Computed values

Q: What does DFT-LDA give for HfMoO4 in P21/c, #14 (remark: doubtful: it includes the strain energy of another functional's geometry)?
A: The energy of formation is -3.00 eV per atom.

Q: What does DFT (PBE) give for TiZrGe in Cmcm, #63?
A: The density of states within about 0.4 eV of the Fermi level is 1.187 states/eV per atom, the shear modulus (Hill average) is 62.03 GPa, the Young's modulus (Hill average) is 159.2 GPa, the highest zone-centre vibration of the computed cell is 284.4 cm⁻¹, the Poisson's ratio (Hill average) is 0.283 and the longitudinal speed of sound in a polycrystal is 5.696 km/s.

Q: What does DFT (PBE) give for HfSiO4 in P-4m2, #115?
A: The energy of formation is -2.56 eV per atom.
When HfSiO4 (hafnon (zircon structure), I41/amd) is measured, the formation enthalpy is -2050.6 kJ/mol (298 K, drop solution calorimetry).

Q: What does MACE-MPA-0 (machine-learned potential) give for B20 RuGe in P213, #198?
A: The volume is 14.6 Å³ per atom.

Task: estimate the SCAN result for Al2AsSb in P-4m2, #115.
Answer: mean electron mass 0.18 electron masses

Q: What does AM05 give for La4Se3S2O2 in Amm2, #38 (remark: doubtful)?
A: The hole mass (harmonic mean over directions) is 1.220 m_e.

Q: What does MACE-MPA-0 (machine-learned potential) give for SnGeSi4 in Cm?
A: The shear modulus (Hill average) is 27.59 GPa, the Young's modulus (Hill average) is 71.62 GPa, the Poisson's ratio (Hill average) is 0.298, the Vickers hardness (empirical estimate) is 4.167 GPa, the longitudinal speed of sound in a polycrystal is 5.310 km/s and the transverse speed of sound in a polycrystal is 2.850 km/s.

Task: estimate the r2SCAN meta-GGA result for Na4RuPtSb4 in C2/m.
Answer: shortest distance from Ru to its first shell of neighbours 2.646 Å and longest distance from Ru to its first shell of neighbours 3.070 Å

Q: What does DFT (PBEsol) give for InAlN2 in P3m1, #156 (uniaxial [0001] strain of -1%)?
A: The lowest optical phonon at the zone centre (negative if imaginary) is 143.5 cm⁻¹.

Task: estimate the DFT (PBE) result for fcc Li.
Answer: density of states within about 0.2 eV of the Fermi level 0.499 states/eV per atom, mean Fermi velocity 7.935 10⁵ m/s, shear modulus (Hill average) 5.63 GPa, Young's modulus (Hill average) 14.86 GPa, elastic constant C11 16.27 GPa and elastic constant C12 12.60 GPa
Measurements on Li (Im-3m) find a shear modulus of 4.24 GPa. Measurements on Li (bcc, Im-3m) find a Young's modulus of 11.5 GPa.

Task: estimate the DFT (PBE) result for LiCaCu4 in Cmmm, #65.
Answer: lattice constant a 5.035 Å, lattice constant b 9.250 Å, lattice constant c 4.174 Å, density 5.145 g/cm³, mean distance to the nearest neighbour 2.600 Å and shortest distance from Cu to its first shell of neighbours 2.512 Å

Task: estimate the r2SCAN meta-GGA result for WMoP2As2 in Cm, #8 (+2% biaxial strain parallel to (100)).
Answer: density of states within about 0.2 eV of the Fermi level 0.181 states/eV per atom, energy relative to the unstrained cell 13.25 meV/atom and mean in-plane stress, positive in tension 6.605 GPa

Q: What does WC give for PbMgSeTe in P3m1, #156?
A: The volume is 34.2 Å³ per atom.

Q: What does DFT-LDA give for Hf2Zr2S3Se5 in P3m1, #156 (ε_biax = +3% in the (0001) plane, all other strains zero)?
A: The hole mass (harmonic mean over directions) is 0.563 m_e, the energy relative to the unstrained cell is 19.60 meV/atom and the mean in-plane stress, positive in tension is 4.307 GPa.

Q: What does PET-MAD-S 1.6 (machine-learned potential) give for TlSe-type InGaTe2 in I4/mcm (remark: doubtful: it includes the strain energy of another functional's geometry)?
A: The energy relative to the P3m1 structure is 89.11 meV/atom.

Task: estimate the DFT (PBE) result for Hf3ZrSe8 in P-42m (remark: doubtful).
Answer: hole mass (harmonic mean over directions) 0.544 m_e